Computed values

[r²SCAN+rVV10] Ti-substituted Pbca ZrO₂ (antipolar orthorhombic), Ti/(all cations) = 12.5%, lattice-matched to the polar phase's (001) plane under -2% biaxial strain, own minimum-energy orientation, cation disorder from a single Zr₂₈Ti₄O₆₄ SQS: average Bader charge per Ti atom = 2.35 e, average Bader charge per Zr atom = 2.69 e, average Bader charge per O atom = -1.32 e